DFT-LDA run on PtAg (space group Pmmn) finished: density of states within about 0.2 eV of the Fermi energy = 0.384 states/eV per atom, mean Fermi speed = 8.059 10⁵ m/s
vdW-DF-cx run on Ta2WTi (space group Fm-3m) finished: density of states within about 0.2 eV of the Fermi energy = 1.444 states/eV per atom, mean Fermi speed = 4.667 10⁵ m/s
rMS-RPBEl run on NbVFe (space group Imma), on the lattice of NbMnFe finished: density of states within about 0.2 eV of the Fermi energy = 1.117 states/eV per atom
PBEsol+SOC run on TiTa (space group P4/mmm) finished: density of states within about 0.2 eV of the Fermi energy = 1.911 states/eV per atom
r2SCAN meta-GGA run on In3O2 (space group R-3m) finished: density of states within about 0.2 eV of the Fermi energy = 0.347 states/eV per atom
r²SCAN-L run on Ni2AuCu (space group P4/mmm) finished: density of states within about 0.2 eV of the Fermi energy = 1.000 states/eV per atom, mean Fermi speed = 3.114 10⁵ m/s, spin polarization ratio near the Fermi energy = -62.99 %, largest on-site spin moment = 0.417 Bohr magnetons
DFT-LDA run on tantalum ditelluride (TaTe2) (space group P6_3/mmc), keeping the VTe2 lattice finished: density of states within about 0.2 eV of the Fermi energy = 0.807 states/eV per atom
HSE06 hybrid DFT run on Ta6IrPd (space group I4/mmm) finished: density of states within about 0.2 eV of the Fermi energy = 0.706 states/eV per atom